DFT results

Within r²SCAN, the O_{i} defect in Ti5SiSb3 in Pnma is found to have a binding energy of one added O atom of 2.83 eV, a volume that one added O atom takes up of 8.6 Å³ and a change of the cell's net moment with one O atom added of -0.59 μB.

Within r²SCAN, Y4MgGeSi2 in I4/mcm (remark: the magnetic order is undecided) is found to have a magnetic moment of 0.09 μB per atom.

rubidium orthovanadate (Rb3VO4) in P213 was studied in r²SCAN, where its formation energy equals -2.33 eV per atom.

Within the study of adsorption in HSE06 (starting from r2SCAN's structures), Mg3Os2O8(31-1) in C2/m (slab: large) is found to have an adsorption energy of OH by HSE06 of 0.42 eV.

Within the study of adsorption in HSE06+D4 (starting from r2SCAN+rVV10's structures), the (11-1) surface of Cs2VSe3 in C2/m (slab: large) is found to have an adsorption energy of H by HSE06+D4 of 0.01 eV.

Experimentally, Cu2Se (α) has a formation enthalpy of -59.3 kJ/mol, or -0.205 eV/atom (298.15 K, direct synthesis calorimetry). Within GGA-PBEsol, copper(I) selenide (Cu2Se) in P-3m1 is found to have a formation energy of -0.06 eV per atom.

Within r²SCAN, Na2Y4SnSe2S6 in C2/m is found to have a density of 3.87 g/cm³, an energy above competing phases of 55 meV/atom and a cohesive energy of 4.91 eV/atom.

Within GGA-PBEsol, the (20-1) surface of LuZrCo2Si2 in P21/m (no spin) is found to have a surface energy of 2.12 J/m².

MgZn2In4Al3SnSbN12 in P1 was studied in G₀W₀@r2SCAN (with r2SCAN's spin-orbit coupling added), where its calculated least direct gap by G0W0 with spin-orbit coupling equals 1.96 eV and its calculated excess of the least direct gap over the band gap by G0W0 with spin-orbit coupling equals 0.00 eV.

Ba2Ag2O5 in Pbam was studied in HSE, where its calculated band gap equals 0.28 eV.

Within r2SCAN+U, FeAsO4 in P3121 is found to have a calculated band gap of 3.26 eV.

Sr2CoSb2(100) in I-42d was studied in r2SCAN+rVV10, where its surface energy equals 0.68 J/m².

Within HSE, LiTlCd2Se4 in I-42m is found to have a calculated least direct gap of 1.54 eV.

Within r²SCAN, ZrFe6Sn6 in P6/mmm is found to have a largest atomic moment of 2.71 μB, a magnetisation of 0.00 T, a size of the spin polarisation at Fermi level of 0.00 % and a lead of parallel spins over the best other order of -7.8 meV per magnetic atom.

CaSc4Al6O16 in C2/m was studied in HSE, where its calculated band gap equals 6.01 eV.

NaY2PS2 in P-3m1 was studied in r²SCAN, where its formation energy equals -2.06 eV per atom.